Simulation summary

Task: estimate the SevenNet-0 (machine-learned potential) result for V8CdIr7 (C2/m) (far pair) (remark: doubtful: the cell, or its vacuum, may be too small for this result).
Answer: interaction energy of the pair (negative for attraction) 0.103 eV

Q: What does PBEsol+D3(BJ) give for Cd3Zn6Se3AsTe5 (Cm) (far pair) (remark: doubtful: it includes the strain energy of another functional's geometry)?
A: The interaction energy of the pair (negative for attraction) is -0.005 eV.

Q: What does HSE06 hybrid DFT give for In4Ga4Te7I (P1) (middle pair) (remark: doubtful: it includes the strain energy of another functional's geometry)?
A: The interaction energy of the pair (negative for attraction) is 0.420 eV.

Q: What does HSEsol give for Mg5CrSi6O18 (#44) (two solute atoms near each other) (remark: doubtful: it includes the strain energy of another functional's geometry)?
A: The interaction energy of the pair (negative for attraction) is 0.022 eV.

Task: estimate the HSE06 hybrid DFT result for MgCd7Se4Te4 (#8) (two solute atoms near each other) (remark: doubtful: the cells may differ in a second way, such as a distortion that only some of them made, so their differences needn't come from the stated change).
Answer: interaction energy of the pair (negative for attraction) -0.207 eV

Q: What does GGA-PBEsol give for Nb10LiGa7 (#8) (two solute atoms near each other) (remark: doubtful: the cells may differ in a second way, such as a distortion that only some of them made, so their differences needn't come from the stated change)?
A: The interaction energy of the pair (negative for attraction) is -0.941 eV.

Task: estimate the TM result for Ge3Ga2Si31 (#42) (large pair separation) (remark: doubtful: it includes the strain energy of another functional's geometry).
Answer: interaction energy of the pair (negative for attraction) 0.066 eV

Q: What does vdW-DF3-opt1 give for Ca3Zr3Te3S2O16 (P1) (close pair) (remark: doubtful: it includes the strain energy of another functional's geometry)?
A: The interaction energy of the pair (negative for attraction) is 0.212 eV.

Q: What does PET-OMAD-S (machine-learned potential) give for Ta16Ru2C9 (#12) (dopant pair: middle)?
A: The interaction energy of the pair (negative for attraction) is -0.100 eV.

Q: What does GGA-PBEsol give for Mo4MgAl19 (#1) (dopant pair: middle) (remark: doubtful: the reference from which the result counts may be unsound)?
A: The interaction energy of the pair (negative for attraction) is 0.185 eV.

Q: What does r²SCAN+D3(BJ) give for As14Be2Te19 (#1) (large pair separation) (remark: doubtful: the cells may differ in a second way, such as a distortion that only some of them made, so their differences needn't come from the stated change)?
A: The interaction energy of the pair (negative for attraction) is -2.623 eV.

Task: estimate the DFT-LDA result for Ti4MoRh11 (Ama2) (far pair) (remark: doubtful: it includes the strain energy of another functional's geometry).
Answer: interaction energy of the pair (negative for attraction) 0.145 eV

Q: What does GGA-PBEsol give for Ca6GaAu7 (#1) (dopant pair: middle) (remark: doubtful: the cells may differ in a second way, such as a distortion that only some of them made, so their differences needn't come from the stated change)?
A: The interaction energy of the pair (negative for attraction) is -0.234 eV.

Task: estimate the HISS result for La6Pd12PtZn4 (#38) (dopant pair: middle) (remark: doubtful: it includes the strain energy of another functional's geometry).
Answer: interaction energy of the pair (negative for attraction) 0.545 eV

Task: estimate the GGA-PBEsol result for Sr4Sn2PO7 (#35) (large pair separation) (remark: doubtful).
Answer: interaction energy of the pair (negative for attraction) -0.876 eV

Task: estimate the r²SCANh result for Y3Sc2AlPN5 (#1) (dopant pair: middle) (remark: doubtful: it includes the strain energy of another functional's geometry).
Answer: interaction energy of the pair (negative for attraction) 0.313 eV

Task: estimate the r2SCAN meta-GGA result for Zr2Co12GaSi6 (#1) (dopant pair: middle).
Answer: interaction energy of the pair (negative for attraction) 0.745 eV

Task: estimate the r2SCAN meta-GGA result for Cd6Hg12Zn3Te19I2 (#8) (two solute atoms near each other) (remark: doubtful: the reference from which the result counts may be unsound).
Answer: interaction energy of the pair (negative for attraction) 0.420 eV

Q: What does PET-OMat-S (machine-learned potential) give for Cs8SeCl5Br2 (#74) (dopant pair: middle)?
A: The interaction energy of the pair (negative for attraction) is 0.252 eV.

Q: What does r2SCAN meta-GGA give for Ag13Al2Ga11O26 (#2) (two solute atoms near each other)?
A: The interaction energy of the pair (negative for attraction) is -0.015 eV.

Task: estimate the MACE-MPA-0 (machine-learned potential) result for Sc7RuN8 (P4/mmm) (far pair).
Answer: interaction energy of the pair (negative for attraction) 0.337 eV

Q: What does r2SCAN meta-GGA give for AlPt13Pd2 (Amm2) (middle pair) (remark: doubtful)?
A: The interaction energy of the pair (negative for attraction) is 0.414 eV.

Task: estimate the PET-OMat-S (machine-learned potential) result for Ta3Co6AsP5 (#157) (dopant pair: middle).
Answer: interaction energy of the pair (negative for attraction) -0.070 eV

Task: estimate the DFT-LDA result for Ga2Al5GeSb8 (C2) (middle pair) (remark: doubtful: it includes the strain energy of another functional's geometry).
Answer: interaction energy of the pair (negative for attraction) 0.011 eV

Task: estimate the N12 result for Pt7SbS8 (#1) (dopant pair: middle) (remark: doubtful: it includes the strain energy of another functional's geometry).
Answer: interaction energy of the pair (negative for attraction) 0.653 eV

Q: What does DFT-LDA give for Bi2CN17 (#1) (two solute atoms near each other) (remark: doubtful: it includes the strain energy of another functional's geometry)?
A: The interaction energy of the pair (negative for attraction) is -1.770 eV.

Q: What does r²SCAN+D3(BJ)-ATM+SOC give for CdIn5Ga2As6Sb2 (P1) (close pair) (remark: doubtful: it includes the strain energy of another functional's geometry)?
A: The interaction energy of the pair (negative for attraction) is 0.120 eV.

Q: What does r²SCAN+D4 give for Bi3Sb3O3AsS5 (Cm) (close pair) (remark: doubtful: the cells may differ in a second way, such as a distortion that only some of them made, so their differences needn't come from the stated change)?
A: The interaction energy of the pair (negative for attraction) is -0.105 eV.

Task: estimate the HSE06 hybrid DFT result for Nb11ReAl4 (#71) (two solute atoms near each other) (remark: doubtful: it includes the strain energy of another functional's geometry).
Answer: interaction energy of the pair (negative for attraction) 0.015 eV

Task: estimate the HISS result for La3Pd3Ag3Al5Ga (#3) (large pair separation) (remark: doubtful: it includes the strain energy of another functional's geometry).
Answer: interaction energy of the pair (negative for attraction) -0.001 eV

Task: estimate the HSE03 result for Ta2Mo2SSe6I (#8) (large pair separation) (remark: doubtful: it includes the strain energy of another functional's geometry).
Answer: interaction energy of the pair (negative for attraction) 0.204 eV

Task: estimate the GGA-PBEsol result for ZrSn3S5BrTe2 (#8) (two solute atoms near each other) (remark: doubtful: the reference from which the result counts may be unsound).
Answer: interaction energy of the pair (negative for attraction) 0.094 eV